When a free-standing (001) slab of polar orthorhombic (Pca21) Hf0.5Zr0.5O2 with 6 cation layers (polar axis c, Hf and Zr in alternate planes, at +1.5% biaxial strain, bare, faces named by its polarization as cut) is calculated with r2SCAN+rVV10 (remark: this method missed its lab check; the film left that phase as it relaxed, and what it became depends on the search), the interlayer relaxation between cation layers 1 and 2 relative to the bulk (numbered from the positive polar surface) is -11.3 %, the interlayer relaxation between cation layers 2 and 3 relative to the bulk (numbered from the positive polar surface) is 12.1 %, the interlayer relaxation between cation layers 3 and 4 relative to the bulk (numbered from the positive polar surface) is -9.6 %, the interlayer relaxation between cation layers 4 and 5 relative to the bulk (numbered from the positive polar surface) is 12.1 % and the interlayer relaxation between cation layers 5 and 6 relative to the bulk (numbered from the positive polar surface) is -11.3 %. We ran r2SCAN+rVV10 on a free-standing (111) slab of polar orthorhombic (Pca21) HfO2 with 5 cation layers (polar axis along c, under +1.5% biaxial strain, 1 OH⁻ adsorbed on the positive surface and 1 H⁺ on the negative surface per 46 Å² cell) (remark: not checked against measurements) and found that its interlayer relaxation between cation layers 1 and 2 relative to the bulk (numbered from the positive polar surface) is -0.6 %, its interlayer relaxation between cation layers 2 and 3 relative to the bulk (numbered from the positive polar surface) is -0.2 %, its interlayer relaxation between cation layers 3 and 4 relative to the bulk (numbered from the positive polar surface) is 0.1 % and its interlayer relaxation between cation layers 4 and 5 relative to the bulk (numbered from the positive polar surface) is -0.5 %. We ran r2SCAN+rVV10 on the 10-cation-layer free-standing (11-20) slab of hexagonal wurtzite ZnO (P63mc) (each face with 1 O exchanged for NH per 29 Å²) (remark: not checked against measurements) and found that its cation interlayer relaxation Δd_1,2 vs. bulk (counted from the surface inward, top and bottom averaged) is -17.1 %, its cation interlayer relaxation Δd_2,3 vs. bulk (counted from the surface inward, top and bottom averaged) is 5.4 %, its cation interlayer relaxation Δd_3,4 vs. bulk (counted from the surface inward, top and bottom averaged) is -2.6 %, its cation interlayer relaxation Δd_4,5 vs. bulk (counted from the surface inward, top and bottom averaged) is 1.4 % and its cation interlayer relaxation Δd_5,6 vs. bulk (counted from the surface inward, top and bottom averaged) is -1.2 %. We ran r2SCAN+rVV10 on an unsupported 6-cation-layer ZrO2 (001) slab cleaved from the tetragonal P42/nmc phase (indexing cell 3.6 Å × 3.6 Å × 5.2 Å, HCl uptake of 1 per 26 Å² per side) (remark: not checked against measurements; the film left that phase as it relaxed, and what it became depends on the search) and found that its cation interlayer relaxation Δd_1,2 vs. bulk (counted from the surface inward, top and bottom averaged) is 3.3 %, its cation interlayer relaxation Δd_2,3 vs. bulk (counted from the surface inward, top and bottom averaged) is 3.1 % and its cation interlayer relaxation Δd_3,4 vs. bulk (counted from the surface inward, top and bottom averaged) is 3.2 %.